PBE0-D3(BJ)/SMD//B3LYP-D4 run on aqueous Si-O scission with HF as the etching species (SiF3-OSiH3 cluster for SiO2), associative pathway, 2 additional explicit waters, etchant concentration 1 mol/L (remark: this method missed its lab check) finished: Gibbs energy barrier at 25 °C (largest rise from the reactants or any minimum reached first) = 53.2 kJ/mol, log10 of the Eyring rate per bond in s⁻¹ (25 °C, 1 mol/L of etchant) = 3.5
r2SCAN+rVV10 run on freestanding rutile-type TiO2 (P42/mnm) nanosheet with (110) faces and a thickness of 6 cation layers, 2×1 cell, bare faces, 2 gallium in place of titanium and 1 oxygen vacancy per 38 Å² cell, dopants in the middle layers (remark: not checked against measurements; the k-mesh can miss a band edge) finished: ionisation energy (face with the higher vacuum level) = 7.74 eV, ionisation energy (face with the lower vacuum level) = 7.36 eV, electron affinity (face with the higher vacuum level) = 5.72 eV, electron affinity (face with the lower vacuum level) = 5.34 eV, theoretical band gap (counting any surface states) = 2.02 eV
rev-vdW-DF2 run on surface dissociation step CH3C(CH2)NH2* + * → CH3C(CH)NH2* + H* on Co/Si-terminated CoSi2(110) (remark: this method missed its lab check) finished: activation barrier from the adsorbed reactant = 1.05 eV, energy of the transition state relative to the gas-phase reactant = -0.62 eV
rev-vdW-DF2 run on CH3OH* dissociation to CH3O* + H* at the (100) surface of iridium finished: O-H distance in the transition state (breaking bond) = 1.28 Å, magnitude of the transition state's imaginary frequency (rigid slab) = 1291 cm-1, net Bader charge on the adsorbate in the transition state = -0.11 e, zero-point correction to the forward barrier = -0.20 eV
DFT (r2SCAN) run on a-InGaZnO (In:Ga:Zn = 2:1:1), In atom (bonded to 5 O; 2.79 Å from the defect) at an O vacancy holding two H (charge +2; as one H on metal and a hydroxyl; the missing O was bonded to 1 In, 2 Ga and 1 Zn; nearest metals Ga at 1.7 Å, Zn at 2.0 Å, In at 2.2 Å, Ga at 2.9 Å and In at 3.8 Å) (remark: such values missed their lab check, which had only other elements; a learned potential made the glass) finished: quadrupole coupling C_Q of ¹¹⁵In = -109 MHz, field-gradient asymmetry η = 0.72
r2SCAN with HSE06 band edges run on trigonal yttrium oxyfluoride, Nb-for-Y substitution, at the chemical-potential limit giving the lowest formation energy, Δμ(Nb) = 0 eV, Δμ(Y) = -3.25 eV (elemental references) (remark: not checked against measurements) finished: formation energy with Fermi level at valence band top (charge +2) = -6.28 eV, formation energy with Fermi level at valence band top (charge +1) = -2.46 eV, formation energy with Fermi level at valence band top (charge 0) = 1.80 eV, formation energy with Fermi level at valence band top (charge -1) = 7.95 eV, formation energy with Fermi level at valence band top (charge -2) = 14.04 eV, formation energy with Fermi level at valence band top (charge -3) = 20.35 eV
DFT-PBEsol run on single layer SnGeSe2 of SnS type (upper: Ge and Se, lower: Sn and Se), off-centring reoriented along the zigzag axis, fixed polar-form cell (remark: not checked against measurements) finished: energy relative to the polar form = 33.90 meV per 4-atom cell
rev-vdW-DF2 run on reaction Al(C2H5)2(Cp)* → Al(C2H5)2* + (Cp)* on Al-terminated NiAl(100) (remark: this method puts whole depositions too far uphill; an adsorbate's ring lies on the surface, and has nearly left its metal) finished: reaction energy (each species adsorbed separately) = -0.58 eV